Simulation summary

formula & case & functional & remark & ¹⁷O quadrupolar coupling constant C_Q [MHz] \\
\hline
reduced-density amorphous InGaZnO$_{4}$ (ρ = 4.75 g cm⁻³) & O atom (bonded to 1 In and 2 Ga at 1.85 to 2.15 Å), no defects, quench #5 & LAK on r2SCAN geometries & such values missed their lab check; a learned potential made the glass & 4.85 \\